First-principles data

Within DFT-HSE06, AsNbO4 in Cmc21 is found to have an E_f of -1.99 eV/atom.
Na2LiPSe4 in I-4 was studied in PET-OMat-S (machine-learned potential) (remark: doubtful: the cell is unstable against strain in DFT), where its incompressibility equals 23 GPa.
SrPbTeO6 in P312 (+1.5% shear strain between [0001] and [11-20]) was studied in DFT (LDA), where its theoretical smallest direct gap equals 1.894 eV.
Within DFT (LDA), VMo2S5Se in P3m1 (remark: doubtful: it includes the strain energy of another functional's geometry) is found to have an E_f of -1.02 eV/atom.
Within DFT-r2SCAN, Ga2N in R-3m is found to have a crystal density of 6.824 g/cm^3, an average nearest-neighbor distance of 2.156 Å, an a-axis length of 3.067 Å, a lattice constant c of 27.50 Å and an avg. NN distance at the Ga site (3 neighbors) of 2.156 Å.
Sb2AlP2As in P-3m1 was studied in PET-OMat-S (machine-learned potential), where its Voigt–Reuss–Hill shear modulus equals 40.34 GPa, its polycrystalline Young's modulus (Hill) equals 104.0 GPa, its elastic modulus C11 equals 131.2 GPa, its elastic modulus C12 equals 52.20 GPa, its elastic modulus C13 equals 62.16 GPa and its elastic modulus C33 equals 126.0 GPa.
Within PET-OMAD-S (machine-learned potential), MgBeSn2As4 in I-4 is found to have an incompressibility of 55 GPa.
Within rVV10, SbTe in I4/mmm is found to have a V/N of 33.4 Å3/atom.
Sn7C in Pm was studied in MACE-MPA-0 (machine-learned potential) (remark: without LO-TO splitting), where its top zone-centre optical mode equals 446 cm⁻¹.
ZnTa2O6 in C2 was studied in DFT-PBEsol, where its reciprocal of the direction-averaged inverse hole effective mass equals 1.944 m₀, its Voigt–Reuss–Hill shear modulus equals 54.09 GPa, its polycrystalline Young's modulus (Hill) equals 139.2 GPa, its highest zone-center phonon frequency of the computed cell equals 870.0 cm⁻¹, its isotropic Poisson ratio (VRH) equals 0.286 and its polycrystalline longitudinal elastic wave velocity vl equals 4.807 km s⁻¹.
Within HISS+SOC, HfMoV4 in F-43m is found to have a theoretical Eg of 0.00 eV.
La2CdSi in Fm-3m was studied in DFT-PBEsol, where its E_f equals -0.43 eV/atom.
MgHgS2 in I41/amd was studied in GAM, where its electronic density of states near the Fermi level (within about 0.2 eV) equals 0.139 states/eV per atom.
Y2ScInN4 in P4mm was studied in PET-MAD-S 1.6 (machine-learned potential), where its Voigt–Reuss–Hill shear modulus equals 116.3 GPa, its polycrystalline Young's modulus (Hill) equals 282.2 GPa, its elastic modulus C11 equals 322.6 GPa, its elastic modulus C12 equals 66.01 GPa, its elastic modulus C13 equals 96.95 GPa and its elastic modulus C33 equals 310.7 GPa.
CuCrO2 in Cmcm (at 4.5 GPa) was studied in DFT-PBEsol, where its a-axis length equals 2.923 Å, its b equals 4.820 Å, its lattice constant c equals 11.51 Å, its crystal density equals 6.042 g/cm^3, its average nearest-neighbor distance equals 1.858 Å and its shortest O nearest-neighbour distance equals 1.826 Å.
Within SevenNet-l3i5 (machine-learned potential), Zr4CoPd in P4/mmm is found to have a V/N of 19.2 Å3/atom.